Simulation summary

- reaction MoCp(CO)2(NO)* → MoCp(CO)2* + NO* on Mo(110) precovered with 9.1 CO per nm², simulation cell of 1.75 nm² in the surface plane: rev-vdW-DF2 (remark: this method missed its lab check on clean surfaces' barriers; the barrier may be too high, as the path starts above the reactants' lowest state; the saddle has no imaginary mode on a rigid slab; a lower path, on which other bonds change too, may exist; any barrier to entering the layer is left out) energy of the transition state relative to the gas-phase reactant -3.29 eV